First-principles data

DFT-HSE06 predicts that Au substituting for Zr in La2Zr2O7 in Fd-3m (1 in 8) has a computed gap between filled and empty levels of 1.677 eV, a net spin moment of the cell of 1 μB and a largest spin moment on one atom of 0.374 μB.
DFT-r2SCAN gives nickel replacing tungsten in 2H-tungsten ditelluride (substituted fraction x = 1/8) (remark: doubtful: the moment doesn't fit the electron count, so bands are partly filled on this k-mesh) a computed gap between filled and empty levels of 0.000 eV.
DFT-HSE06 gives germanium replacing arsenic in Ba2CdAsBi in Cmc2_1 (substituted fraction x = 1/6) a computed gap between filled and empty levels of 0.125 eV, a net spin moment of the cell of 1 μB and a largest spin moment on one atom of 0.289 μB.
HISS gives antimony replacing selenium in Cu2CdSiS2Se2 in Fmm2 (substituted fraction x = 1/8) a computed gap between filled and empty levels of 0.934 eV, a net spin moment of the cell of 1 μB and a largest spin moment on one atom of 0.248 μB.
DFT-r2SCAN predicts that As substituting for O (site 1 of 3) in LaB3O6 in C2/c (1 in 36) has a computed gap between filled and empty levels of 1.761 eV.
r²SCAN+D3(BJ) predicts that a neutral Cd vacancy (site 1 of 2) in CdSnSe2 in P-1 (24-atom cell) has a computed gap between filled and empty levels of 0.000 eV.
r²SCAN+D3(BJ) gives Ta substituting for Zn in orthorhombic ZnSiN2 in Pna21 (1 in 8) a computed gap between filled and empty levels of 0.290 eV.
M05 predicts that As substituting for S (site 2 of 2) in Sr5S4Se in C2/m (1 in 12) has a computed gap between filled and empty levels of 2.034 eV, a net spin moment of the cell of 1 μB and a largest spin moment on one atom of 0.325 μB.
HSE06+D3(BJ) predicts that sulfur replacing nitrogen in C3N in Cmmm (x_S = 12.5%) (remark: doubtful: the moment doesn't fit the electron count, so bands are partly filled on this k-mesh) has a computed gap between filled and empty levels of 0.000 eV, a net spin moment of the cell of 0.500 μB and a largest spin moment on one atom of 0.441 μB.
DSH gives lead replacing thallium (site 2 of 2) in YTl2InBr6 in R3 (substituted fraction x = 1/6) a computed gap between filled and empty levels of 1.958 eV, a net spin moment of the cell of 1 μB and a largest spin moment on one atom of 0.255 μB.
SOGGA gives a neutral O vacancy (4-fold site) in Mg2V2O7 in C2/m (33-atom cell) a computed gap between filled and empty levels of 0.102 eV.
LAK gives sodium replacing aluminum in C54 RuAl2 (x_Na = 25%) a computed gap between filled and empty levels of 0.000 eV.
DFT-HSE06 gives a neutral vacancy on the silicon sublattice (site 4 of 6) in Ge4Si3 in Cm (cell size N_atoms = 42) a computed gap between filled and empty levels of 0.000 eV.
DFT-HSE06 predicts that ZrPdAs in P6_3/mmc has a computed gap between filled and empty levels of 0.101 eV.
rVV10 predicts that neutral antisite germanium on the tin sublattice (next to 3 S and 3 Se) in SnGeSSe3 in P3m1 (cell size N_atoms = 36) (remark: doubtful: it relaxed to a cell whose proportions differ from the given one's by over 8%) has a computed gap between filled and empty levels of 0.000 eV.
DFT-HSE06 gives cadmium replacing vanadium in MgV2O5 in Cmcm (x_Cd = 8.33%) a computed gap between filled and empty levels of 1.128 eV, a net spin moment of the cell of 9 μB and a largest spin moment on one atom of 1.024 μB.
r²SCAN+SOC gives a neutral Se-on-Te antisite (next to 3 Ge) in Sn2Ge3Se2Te3 in R3m (40-atom cell) a computed gap between filled and empty levels of 0.170 eV.
DFT-HSE06 gives arsenic replacing tellurium (next to 4 Cd) in ordered Cd0.6Hg0.4Te in Cm (substituted fraction x = 1/15) a computed gap between filled and empty levels of 0.000 eV.
HLE16 gives neutral antisite phosphorus on the gallium sublattice (site 2 of 5) in In3Ga5P7As in Cm (cell size N_atoms = 32) a computed gap between filled and empty levels of 0.000 eV.
DFT-HSE06 predicts that a neutral Pb-on-In antisite in a sheet of In2PbF4 (28-atom cell) has a computed gap between filled and empty levels of 0.000 eV and a largest spin moment on one atom of 0.109 μB.
HSE06+D3(BJ) gives a neutral Mg-on-Cd antisite in MgCd2SnO4 in Amm2 (32-atom cell) a computed gap between filled and empty levels of 1.382 eV.
DFT (LDA) predicts that Pb4O7Br in C2/m (far pair) has a computed gap between filled and empty levels of 0.077 eV.
DFT-r2SCAN gives Cd4Hg2Se5Te in P3m1 a computed gap between filled and empty levels of 0.017 eV.
DFT-r2SCAN gives gallium replacing indium (site 8 of 8) in ordered InAs0.625Sb0.375 in Pm (substituted fraction x = 1/16) a computed gap between filled and empty levels of 0.000 eV.